Simulation summary

[HSE06+D3(BJ)] monoclinic ordered Hf0.25Zr0.5Ti0.25Te2 (P2/m, no. 10), bromine substituting for tellurium (next to 1 Ti and 2 Zr), substitution level 1/16 (remark: doubtful: it includes the strain energy of another functional's geometry): substitution energy E_sub = -0.7 eV
[mBEEF] monoclinic Sn5Ge5Si2 (Pm, no. 6), carbon substituting for germanium (next to 2 Ge and 2 Sn), substitution level 1/10 (remark: doubtful: it includes the strain energy of another functional's geometry): substitution energy E_sub = 3.4 eV
[r2SCAN] orthorhombic Ta5V5Ge6 (Amm2, no. 38), gallium substituting for germanium (site 2 of 4), substitution level 1/12: substitution energy E_sub = 0.2 eV
[r2SCAN] Ti8C3N4 (C2/m), P substituting for C (site 2 of 2), 1 in 6: substitution energy E_sub = 2.0 eV
[LDA] hexagonal Zr3AlN2 (P6_3/mmc, no. 194), oxygen substituting for nitrogen, substitution level 1/12 (remark: doubtful: it includes the strain energy of another functional's geometry): substitution energy E_sub = -1.7 eV
[r2SCAN] tetragonal CSi7 (P-4m2, no. 115), phosphorus substituting for silicon (site 2 of 4), substitution level 1/28: substitution energy E_sub = 0.7 eV
[PBEsol] triclinic MgNiZn11 (P-1, no. 2), gallium substituting for zinc (next to 10 Zn), substitution level 1/22: substitution energy E_sub = 0.2 eV
[r2SCAN] tetragonal RbCo2Se2 (I4/mmm, no. 139), tellurium substituting for selenium, substitution level 1/10 (remark: doubtful: it relaxed to a cell whose proportions differ from the given one's by over 8%): substitution energy E_sub = 0.6 eV
[SevenNet-0 (machine-learned potential)] hexagonal LaPt4Pd (P-6m2, no. 187), indium substituting for palladium, substitution level 1/6: substitution energy E_sub = -0.3 eV
[rVV10] 2H-MoSe2, tin substituting for molybdenum, substitution level 1/8 (remark: doubtful): substitution energy E_sub = 4.1 eV
[LDA] ilmenite-type ZnSiO3 (R-3), Na substituting for Zn, 1 in 8 (remark: doubtful: it includes the strain energy of another functional's geometry): substitution energy E_sub = 1.6 eV
[PBEsol] trigonal ordered Mg0.5Zn0.5S0.625Te0.375 (P3m1, no. 156), bromine substituting for tellurium (site 3 of 3), substitution level 1/9: substitution energy E_sub = -0.2 eV
[r²SCAN+SOC] monoclinic SnGe11 (Pm, no. 6), aluminum substituting for germanium (site 1 of 11), substitution level 1/44 (remark: doubtful: it includes the strain energy of another functional's geometry): substitution energy E_sub = 0.1 eV
[PBEsol] trigonal La3FeAl3Si2 (P31m, no. 157), arsenic substituting for silicon, substitution level 1/6: substitution energy E_sub = -1.1 eV
[optPBE-vdW] hP12-WB2, iridium substituting for tungsten, substitution level 1/16 (remark: doubtful: it includes the strain energy of another functional's geometry): substitution energy E_sub = 1.5 eV
[r²SCAN+rVV10+SOC] monoclinic ordered GaP0.25As0.625Sb0.125 (Pm, no. 6), silicon substituting for gallium (site 5 of 8), substitution level 1/16 (remark: doubtful: it includes the strain energy of another functional's geometry): substitution energy E_sub = 1.5 eV
[SevenNet-0 (machine-learned potential)] NaGaGeS4 (I-4), Si substituting for Ge, 1 in 4: substitution energy E_sub = -1.0 eV
[PBEsol] rhombohedral MgBiO3 (R3, no. 146), lutetium substituting for magnesium (site 2 of 2), substitution level 1/8: substitution energy E_sub = -2.4 eV
[WC] trigonal ordered Cd0.25Zn0.75Se0.5Te0.5 (P3m1, no. 156), aluminum substituting for cadmium, substitution level 1/4 (remark: doubtful: it includes the strain energy of another functional's geometry): substitution energy E_sub = 0.2 eV
[LDA] monoclinic HfZr2PtSe8 (P2/m, no. 10), tellurium substituting for selenium (next to 2 Pt and 1 Zr), substitution level 1/16 (remark: doubtful: it includes the strain energy of another functional's geometry): substitution energy E_sub = 0.4 eV
[SevenNet-0 (machine-learned potential)] orthorhombic ordered In0.75Ga0.25As (Amm2, no. 38), cadmium substituting for indium (site 2 of 4), substitution level 1/12: substitution energy E_sub = 0.1 eV
[r²SCAN+SOC] B1 ZrN, tantalum substituting for zirconium, substitution level 1/27: substitution energy E_sub = 2.0 eV
[HSE06] tetragonal Ge (P4_32_12, no. 96), substitutional bromine atom (site 1 of 2), substitution level 1/48: substitution energy E_sub = 1.6 eV
[r2SCAN] Cu3Ge (P63/mmc), Li substituting for Cu, 1 in 18: substitution energy E_sub = -0.6 eV